Computed values

At the PBEsol+D3(BJ) level, MgGa2Te4 in I-4 shows a computed widest gap near the Fermi level of 1.494 eV and a computed gap between filled and empty levels of 1.494 eV.
At the HSE06 level, an antimony substitutional on germanium (Sb_Ge) in SnGeO4 in #109 (Sb doping level: 25%) shows a computed widest gap near the Fermi level of 2.050 eV and a computed gap between filled and empty levels of 0.000 eV.
At the HSE06 level, a lead substitutional on gallium (Pb_Ga) in Ga4NPAs2 in #121 (1 out of 16) shows a computed widest gap near the Fermi level of 0.462 eV and a computed gap between filled and empty levels of 0.000 eV.
According to PBEsol, a ruthenium substitutional on indium (Ru_In) in wolframite-type indium vanadate in #13 (1 out of 8) has a computed widest gap near the Fermi level of 0.838 eV and a computed gap between filled and empty levels of 0.203 eV.